DFT results

La2AuZn5 (Cmcm, no. 63); r2SCAN meta-GGA; volume-normalized absorption cross section of a small nanosphere in water (400–700 nm) 20 μm²/μm³; volume-normalized absorption cross section of a small nanosphere in water (700–1350 nm) 4.3 μm²/μm³
Ba2AgAu2 (P4/mbm, no. 127); r2SCAN meta-GGA; volume-normalized absorption cross section of a small nanosphere in water (400–700 nm) 33 μm²/μm³; volume-normalized absorption cross section of a small nanosphere in water (700–1350 nm) 8.2 μm²/μm³
LaMgIn (P-62m, no. 189); r2SCAN meta-GGA; volume-normalized absorption cross section of a small nanosphere in water (400–700 nm) 18 μm²/μm³; volume-normalized absorption cross section of a small nanosphere in water (700–1350 nm) 3.4 μm²/μm³
La2NiGa4Sn2 (I4/mmm, no. 139); r2SCAN meta-GGA; volume-normalized absorption cross section of a small nanosphere in water (400–700 nm) 14 μm²/μm³; volume-normalized absorption cross section of a small nanosphere in water (700–1350 nm) 3.8 μm²/μm³